compound & space group & system & functional & result \\
\hline
Ga₃RhY₂ & P6₃/mmc, #194 & - & DFT (r2SCAN) & closest Rh–Ga contact distance 2.66 Å; closest Y–Ga contact distance 3.05 Å \\
AuRhTa₆ & Pm3̄, #200 & - & DFT (r2SCAN) & unscreened plasma energy of the conduction electrons 3.16 eV; lowest plasmon energy 18.41 eV; −Re(ε)/Im(ε) at a wavelength of 633 nm 0.03; solar absorptance of an opaque sample 34 %; light transmittance τv of a 10 nm layer 12 %; mean imaginary dielectric constant ε₂ due to interband transitions at wavelengths of 800 to 2500 nm 59 \\
CaK₄F₆ & R3̄c, #167 & - & DFT (r2SCAN) & occupation n_3p per K atom 6.0; VBM-referenced center of mass of the occupied K 3p partial DOS -9.69 eV; occupation n_2p per F atom 5.8; VBM-referenced center of mass of the occupied F 2p partial DOS -0.50 eV \\
Mg2Ru2Ga & P4/mbm & 99Ru Mössbauer spectrum & DFT (r2SCAN) & ruthenium isomer shift referenced to metallic ruthenium -0.25 mm/s; nuclear quadrupole coupling constant of ruthenium -0.58 mm/s; main component Vzz of the EFG tensor at Ru -7.52 ×10²¹ V/m²; EFG asymmetry parameter η at the Ru site 0.67 \\
OsI2F2 & Cmmm & - & r2SCAN+rVV10 & closest Os–F contact distance 1.91 Å; closest Os–I contact distance 2.68 Å \\
Zn₁₇Dy₂ & P6₃/mmc, #194 & - & DFT (r2SCAN) & shortest Zn–Zn bond length 2.51 Å; closest Dy–Zn contact distance 3.03 Å \\
beta-tellurium trioxide & - & - & DFT (r2SCAN) & Bader partial charge averaged over Te sites 3.56 e; Bader partial charge averaged over O sites -1.19 e \\
Pd₂Ti₃Hf & P4mm, #99 & - & DFT (r2SCAN) & electronic density of states at the Fermi level N(EF) 0.61 per eV per atom \\
TaCs₂F₇ & C2/c, #15 & - & DFT (r2SCAN) & energy above the ground-state hull 27 meV per atom; E_coh 4.99 eV/atom; crystal density 5.12 g/cc; ΔEf with SOC -3.445 eV/atom \\
Mo₂NbHf & P4/mmm, #123 & - & DFT (r2SCAN) & cell volume per atom 17.4 A^3/atom \\
Cu₂Se₂H & C2/m, #12 & - & r2SCAN+rVV10 & product of resistivity and electron mean free path along the least favourable axis 35.3 ×10⁻¹⁶ Ω m² \\
LaPd2Ga5 & Immm & - & DFT (r2SCAN) & CIELAB lightness 82; a* (CIELAB colour) -2; CIE 1976 b* coordinate 2; colour coordinate C* (CIELAB) 3 \\
Ge₁₃Si₁₈P & Pm, #6 & - & DFT (r2SCAN) & closest Si–P contact distance 2.31 Å; shortest Si–Si bond length 2.35 Å; closest Ge–Si contact distance 2.39 Å; closest Ge–P contact distance 2.40 Å \\
HfZrP2 & P63mc & - & DFT (r2SCAN) & occupation n_5d per Hf atom 3.1; occupation n_4d per Zr atom 3.1; occupied Zr 4d band center relative to the Fermi level -3.29 eV; occupation n_3p per P atom 3.8; occupied P 3p band center relative to the Fermi level -4.04 eV \\
Pt₄Pd₃Zr₂ & C2/m, #12 & - & DFT (r2SCAN) & compression modulus 212 GPa \\
C₂₂H₂₂Cl₂CuN₂O₈S₂ & P1̄, #2 & - & r2SCAN+rVV10 shifted to the HSE06 gap & n at 589 nm along the indicatrix axis 51° from the crystallographic c axis 1.59; n (λ = 589 nm, E at 23° to b) 1.87; principal refractive index at 589 nm (41° from a) 1.98 \\